Q: What does HSE06 hybrid DFT give for Cl on O's site next to Fe on Ga's site in β-Ga2O3 [C2/m] (charge +1, spin 5/2, on the O site with 3 Ga at a mean 1.91 Å and the Ga site with 6 O at a mean 2.00 Å, about C1 symmetry)?
A: The net spin on all the Cl atoms is 0.06 electrons, the net spin on all the Fe atoms is 4.28 electrons, the net spin on all the Ga atoms is 0.03 electrons and the net spin on all the O atoms is 0.63 electrons.